DFT results

| formula | space group | case | functional | result | measured |
|---|---|---|---|---|---|
| GaSbSeTe2 | Imm2, #44 | - | rev-vdW-DF2 | V/N 28 Å³/atom | - |
| BrCdCsI2 | C2, #5 | - | LDA | relative energy vs. Pmmm ordering 7.412 meV per atom | - |
| LN-type zinc metatitanate | - | +1% strain applied along the [1-100] axis | optB88-vdW | calculated lowest direct band-gap energy E_dir 2.902 eV | unstrained ZnTiO3 (R-3): band gap = 3.1 eV |
| HfO8Sn3 | P-42m, #111 | pressurized to 4 GPa | SCAN | directionally averaged hole effective mass (harmonic mean) 1.286 m_0 | - |